Computed values

ligand-exchange pathway from Ir(CH₂CHCH₂)(CO)₃ + Zn(C₂H₅)₂ to Ir(C₂H₅)(CO)₃ + Zn(CH₂CHCH₂)(C₂H₅) in the gas phase | r2SCAN-D4//ωB97X-D3(BJ) (remark: not checked against measurements) | heat of reaction ΔH at 298 K: 50.8 kJ/mol
gas-phase ligand exchange Rh(acac)(cod) + SiH3N(CH3)2 → Rh(N(CH3)2)(cod) + SiH3OC(CH3)(CHC(CH3)(O)), acac: acetylacetonate, cod: 1,5-cyclooctadiene | PBE0-D3(BJ)//ωB97X-D3(BJ) (remark: not checked against measurements) | heat of reaction ΔH at 298 K: 158.8 kJ/mol